DFT results

Compound & Space group & System & Theory & Remark & Result \\
\hline
diffusion of the interstitial H along the Σ3 (111)[1-10] symmetric tilt grain boundary in CsCl-type RhAl & - & - & RPBE & not checked against measurements & diffusion barrier along [11̄0] 0.62 eV; diffusion barrier along [112̄] 0.62 eV; lowest activation energy for migration along the boundary minus that in the bulk 0.28 eV; migration barrier in the easiest direction minus the bulk's, plus the segregation energy -0.56 eV \\
trigonal Nb₂N & P3̄1m, trigonal & Al diffusion via vacancies, on Nb's site, paired with a vacancy of Nb & optB86b-vdW on r²SCAN geometries & not checked against measurements; activation energies built on it missed their lab check & Em in the (001) plane 2.98 eV; upper limit on the migration energy for diffusion in all three dimensions 3.34 eV; highest saddle-point energy for solute jumps, relative to the most stable solute–vacancy pair 1.24 eV \\
hafnon (HfSiO₄) & - & interstitial H (Hᵢ) diffusion, path: the lowest for long-range travel, charge -1 & HSE & not checked against measurements & migration barrier Em 0.44 eV; migration volume (positive if pressure raises the barrier) -0.7 Å3; biaxial strain sensitivity of the activation energy for migration, (001) plane, tension positive -8 meV/%; strain coefficient of the migration energy under uniaxial tension along [100] -4 meV/% \\
hexagonal TaN & P6̄m2, hexagonal & Mo diffusion via vacancies, on Ta's site, paired with a vacancy of Ta & r²SCAN & not checked against measurements; activation energies built on it missed their lab check & Em in the (001) plane 3.72 eV; upper limit on the migration energy for diffusion in all three dimensions 3.86 eV; highest saddle-point energy for solute jumps, relative to the most stable solute–vacancy pair 3.72 eV \\
diamond-cubic Ge & Fd-3m & Ar migration by the interstitial mechanism, path: the lowest for long-range travel, charge 0 & r²SCAN & - & migration barrier Em 1.27 eV \\
hexagonal AlTa₂C & P6₃/mmc, hexagonal & interstitial Cu (Cuᵢ) diffusion & RPBE on r²SCAN geometries & not checked against measurements & Em in the (001) plane 0.78 eV; upper limit on the migration energy for diffusion in all three dimensions 7.76 eV; solution energy at the highest saddle point, relative to bulk Cu 1.59 eV \\
TiAlN2 & I41/amd & Ru migration by the interstitial mechanism, an ordered alloy & PBEsol on r²SCAN geometries & not checked against measurements & diffusion barrier along [100] 1.49 eV; Em (3D) 1.54 eV; solution energy at the highest saddle point, relative to bulk Ru 10.65 eV \\
diffusion of the W self-interstitial along the (112)[1-10] symmetric tilt grain boundary in C11b WSi2 & - & - & RPBE & not checked against measurements; a path might leave an antisite behind & diffusion barrier along [11̄0] 2.06 eV \\